DFT results

compound  system  theory  remark  E_seg vs. substitutional solute in bulk NiAl (E_seg < 0: segregation favored) [eV]
Cu at an Al site of the [1-10] Σ9 (221) symmetric tilt grain boundary in NiAl with the CsCl structure  solute replacing Al at 2.2 Å from the GB plane, coverage of 1 atom per 0.74 nm²  r2SCAN meta-GGA  not checked against measurements  0.00